Calculated properties

Q: What does r2SCAN-D4//ωB97X-D3(BJ) give for the gas-phase dissociative electron attachment e⁻ + n-C3F7OCF=CF2 → CF3CF2CFOCFCF2⁻ + F (parent molecule: perfluoro(propyl vinyl ether)) (remark: not checked against measurements)?
A: The reaction threshold energy from thermochemistry at 0 K is 2.84 eV.

Q: What does rev-vdW-DF2//r2SCAN+rVV10 give for β-Si3N4(0001) with 6.0 NH2 and 6.0 NH per nm², after adsorbing 4.0 HCl per nm² (1.50 nm² cell)?
A: The shift of the vacuum level from the unmodified surface, relative to the potential deep in the slab is 1.87 eV.

Task: estimate the PBE0-D3(BJ)/SMD//B3LYP-D4 result for the aqueous cleavage of the In-O bond of [In(OH)3-OSi(OH)3]⁻ (a cluster model of a silicate of In) by HF with H3O⁺ (3 more waters included explicitly, 1 mol dm⁻³ etchant with its components already associated, metal first takes up the new ligand) (remark: this method missed its lab check; includes the metal's uptake of water; the metal may hold too few waters; forms with a further bridge, which can be much lower, were left out).
Answer: Gibbs free energy of the reactant complex relative to the separated reactants at 25 °C -79.8 kJ mol⁻¹, activation free energy from the separated reactants to the first transition state (In–F bond formation) at 25 °C -59.5 kJ mol⁻¹, Gibbs free energy of the first intermediate (bond intact, new non-water ligand on the metal) relative to the separated reactants at 25 °C -93.0 kJ mol⁻¹, G_rel of the 2nd TS (2 H transfers, T = 25 °C, zero at isolated reactants) -72.7 kJ mol⁻¹, Gibbs free energy of the second intermediate (bond intact, new non-water ligand on the metal) relative to the separated reactants at 25 °C -74.6 kJ mol⁻¹ and Gibbs free energy of TS3 (In-O bond cleavage) relative to the separated reactants at 25 °C -64.7 kJ mol⁻¹

Q: What does r2SCAN+rVV10 give for the band of the O-H stretch of OH bonded to two Zr (4 modes per cell) at the reacting site before the step O-H* + MoO2Cl2 → O-MoO2Cl* + HCl on hydroxylated monoclinic ZrO2(-111) (bridging OH density 4.5 nm⁻²) (1.3 nm² surface cell) (remark: such values missed their lab check in r2SCAN+rVV10)?
A: The lowest harmonic frequency in the band is 3745 cm-1 and the highest harmonic frequency in the band is 3777 cm-1.

Task: estimate the RPBE//r2SCAN+rVV10 result for the etch step *WCl3 + *Cl → WCl4(g) (the W is an adatom, and takes Cl from the terrace) on Cl-covered W(110) (0.9 Cl atoms per nm² on the terrace) (1.13 nm² supercell) (remark: not checked against measurements; the open-shell product is less sure).
Answer: overall reaction energy to the desorbed products 4.10 eV

Task: estimate the transition-state theory on r2SCAN+rVV10 result for the reaction [C5H8N]* + Ru(EtCp)2 → EtCp* + [C5H8N]Ru(EtCp)* (Ru(EtCp)2 = bis(ethylcyclopentadienyl)ruthenium) at a full inhibitor layer of pentanenitrile (bound by BuCN → C5H8N* + ½ H2; 2.5 per nm²) on bare Ru(0001) (1.57 nm² cell, gas at 10 Pa) (remark: not checked against measurements; from a constrained structure, not a true saddle; with estimated vibrations).
Answer: log10 A (s⁻¹), reaction from the adsorbed state, 250 °C 12.8 and log10 of the rate constant from the adsorbed state in s⁻¹ at 250 °C -27.0

Task: estimate the r2SCAN-D4//ωB97X-D3(BJ) result for the reaction C2F5COF(g) + e⁻ → CF3CF2CO⁺(g) + F(g) + 2e⁻ (parent molecule: pentafluoropropionyl fluoride).
Answer: reaction threshold energy from thermochemistry at 0 K 13.69 eV

Q: What does HSE06 on r2SCAN geometries give for a Ga atom (bonded to 4 O; 3.47 Å from the defect) at an O vacancy holding one H (charge +1; as H on metal; the missing O was bonded to 3 In and 1 Zn; nearest metals In at 1.9 Å, In at 2.2 Å, In at 2.3 Å, Ga at 3.5 Å and Zn at 3.5 Å) in amorphous phase of In-Ga-Zn-O with 2:1:1 cation stoichiometry (remark: such values missed their lab check; a learned potential made the glass; includes a lasting rearrangement of the glass; the sign means little, as η is near 1)?
A: The quadrupole interaction constant C_Q of the ⁷¹Ga nucleus is -6.2 MHz.

Task: estimate the r²SCAN result for C on O's site in beta-Ga2O3 (C2/m) (on the O site with 3 Ga neighbours at a mean 1.91 Å, net spin 0 μB at charge +4 and 1 μB at charge +3, in a metastable form at charge +4) (remark: it has rearranged away from the named sites; one charge is never the lowest (negative U); an unsure charge correction; the host also self-traps holes; from an extrapolated curve; such barriers missed their lab check, and real ones can be far lower).
Answer: Marcus barrier height for hole trapping at the defect with charge +3 0.00 eV

Task: estimate the HSE06 ΔSCF on r2SCAN geometries result for an O atom (neighbours Zn at 2.01 Å (which has 3 O), Ga at 2.03 Å (3 O), In at 2.16 Å (5 O), In at 2.40 Å (6 O); 2.63 Å from the defect) at an O vacancy holding one H (charge -1; as H on metal; the missing O was bonded to 2 Ga and 1 Zn; nearest metals Zn at 1.7 Å, Ga at 1.7 Å, Ga at 2.9 Å, Ga at 3.5 Å and In at 3.8 Å) in low-density amorphous structure of InGaZnO4 at 4.75 grams per cubic centimetre (remark: not checked against measurements; a learned potential made the glass; metals trap two of the electrons, and in HSE06 such forms are almost never as stable as charge +1; without the cell's charged background, about 0.2 eV higher per unit of positive charge).
Answer: O 1s core-level shift (CLS) from the mean O binding energy in the pristine film -0.39 eV

Q: What does r²SCAN give for the Os2Al3-type Ru2Al3 90° (1 0 -3)/(-5 3 6) asymmetric GB (remark: not checked against measurements)?
A: The specific grain boundary energy is 1.67 J m⁻².

Task: estimate the B3LYP-D4/C-PCM with no outer waters result for [Y(C4H4O6)(H2O)5]+ (solvent: water) (dodecahedral, singlet, ligand bound by 1 alcohol OH and 2 carboxyl O, protonated at alcohol O and coordinated alcohol O; ligand, in any protonation state: L-tartrate).
Answer: O–H bond length for the most positively charged H 0.971 Å, zero-point energy correction 556.1 kJ mol⁻¹ and co-ordination number of the yttrium centre 8